Task: estimate the r²SCAN result for La₃Si₂O₇Cl₃ (space group P2₁, No. 4).
Answer: C44 46.9 GPa, C55 48.4 GPa, C66 40.6 GPa, C15 2.5 GPa, C25 -3.3 GPa and C35 -1.3 GPa